GGA-PBE gives CsLaP2O7 (P4/mmm) a formation energy per atom of -2.08 eV/atom.
GGA-PBE predicts that Ru7Nb5AlTi (Amm2) (uniaxial strain ∥ [010]: +3%, transverse dimensions constant) has a nearest-neighbor distance averaged over all atoms of 2.681 angstrom, a d_min(Nb–first shell) of 2.640 angstrom and a distance from niobium to the furthest atom in its first coordination sphere of 3.378 angstrom.